{"compound": "NdZn3Pb", "space_group": "I4mm", "method": "r2SCAN", "density [g/cm³]": 8.56, "energy above competing phases [meV/atom]": 69, "states at Fermi level [per eV per atom]": 0.22}
{"compound": "GaGe₂Si₄As", "space_group": "#25", "method": "r2SCAN", "shear modulus [GPa]": 59, "Young's modulus [GPa]": 144}
{"compound": "Ni₅O₈", "space_group": "#44", "method": "r2SCAN+U", "formation energy [eV/atom]": -0.85}
{"compound": "Ca₃Al₂Ge₃O₁₂", "space_group": "#142", "method": "r2SCAN, averaged at 300 K, over all directions", "mean hole mass [mₑ]": 4.30}